DFT results

hexagonal HfTiGe (P-62m) by r²SCAN -> formation energy -0.76 eV per atom
orthorhombic Sc₆Zn₅Si (Cmmm) by MS-PBEl (remark: doubtful: it includes the strain energy of another functional's geometry) -> formation energy -0.44 eV per atom
tetragonal MgLaRhGe₂(100) slab (I-4m2), slab thickness = 6.2 Å by optB88-vdW -> work function 3.74 eV
ZrTiN2 (P-3m1), neutral Ti-on-Zr antisite, 32-atom cell, from the pure elements by r2SCAN-L (remark: doubtful: it includes the strain energy of another functional's geometry) -> formation energy 0.10 eV
TaSn₂S₄Se₂, isolated sheet by GGA-PBEsol -> work function 5.38 eV
monoclinic Sr₄BiBr₅(100) slab (C2/m), slab thickness = 9.2 Å by MGGAC -> ionization energy 3.64 eV
tetragonal FeIr₂Ni(100) slab (I-4m2), slab thickness = 7.3 Å by DFT-LDA -> work function 4.89 eV
trigonal Ti₃Mo₂Si₃C₈ (P3m1), gallium replacing silicon (site 1 of 3), 11.1% Ga substitution by HISS -> density of states within about 0.4 eV of the Fermi level 0.232 states/eV per atom